HfO2-on-SiO2 dielectric stack on the (001) surface of silicon, Si dangling bond (backed by two Si and one O) (charge -1; 0.1 Å into the Si from the Si/SiO2 interface at the channel's lower face; nearest its centre are Si at 0.0 Å, O at 1.7 Å and Si at 2.4 Å) in a stack | PBEsol on HSE06 geometries (remark: atoms' shifts narrowly missed their lab check; one small model of the interface) | initial-state Si 2p binding-energy shift caused by the defect (one atom 0.0 Å from the defect's centre) -1.04 eV | initial-state O 1s binding-energy shift caused by the defect (one atom 1.7 Å from the defect's centre) -0.68 eV | initial-state Si 2p binding-energy shift caused by the defect (mean over 2 atoms 2.4 Å from the defect's centre) -0.48 eV | initial-state Si 2p binding-energy shift caused by the defect (one atom 3.3 Å from the defect's centre) -0.38 eV | initial-state Si 2p binding-energy shift caused by the defect (mean over 2 atoms 3.9 Å from the defect's centre) -0.32 eV | initial-state O 1s binding-energy shift caused by the defect (one atom 3.9 Å from the defect's centre) 0.00 eV
MoOCl4 precursor or reactant on a dried a-SiO2 film surface with strained, exposed Si and 1.4 free OH/nm², intact molecule, surface coverage 0.69 nm^-2 | r²SCAN+rVV10 (remark: one small patch, and a learned potential made the glass; the surface is metastable, as it has a lower form; at best metastable, as a reacted form is lower in r2SCAN+rVV10) | shortest bond from adsorbate Mo to surface O 2.25 Å | shortest bond from adsorbate Cl to surface Si 2.24 Å | shortest hydrogen bond (O-H···Cl, from the surface's H to the acceptor) 2.41 Å | largest change in Mo-Cl bond length on adsorption 0.225 Å | largest change in Mo-O bond length on adsorption 0.006 Å